Calculated properties

PBEsol+DMFT at 600 K with a fixed double counting, paramagnetic gives L12 Fe3Pt an E_g (DMFT, paramagnetic) of 0.0 eV, a maximum instantaneous local moment along a single axis (DMFT) of 2.63 μB and a DMFT long-time local moment along one axis in the paramagnetic state, maximum over sites of 2.24 μB.